First-principles data

Q: What does DFT (r2SCAN) give for Ba2H3I (P-3m1)?
A: The volume is 24 Å³ per atom.